DFT results

[Pd(H2O)4]²⁺ + C3H4N2 ⇌ [Pd(C3H4N2)(H2O)3]²⁺ + H2O in water (ligand, in any protonation state: pyrazole) was studied in ωB97M-V/SMD//B3LYP-D4 with 12 explicit outer waters (remark: this method missed its lab check; the method's mean absolute error on like measurements is 1.8 log units; a structure keeps a stray imaginary mode), where its log10 of the binding constant at 25 °C equals 8.9 and its standard Gibbs energy of reaction at 25 °C equals -50.9 kJ/mol.
the ligand exchange [Pb(H2O)6]²⁺ + C3H3N2⁻ ⇄ [Pb(C3H4N2)(OH)(H2O)2]⁺ + 3 H2O in aqueous medium (ligand, in any protonation state: imidazole) was studied in PBE0-D3(BJ)/SMD//B3LYP-D4 with no outer waters (remark: the same calculation in ωB97M-V/SMD missed its lab check; the method's mean absolute error on like measurements is 8.8 log units), where its log10 of the binding constant at 25 °C equals 15.4.